GGA-PBEsol run on marcasite-type cobalt diselenide, (010) slab, 14.3 Å film finished: E_surf = 0.5 J/m²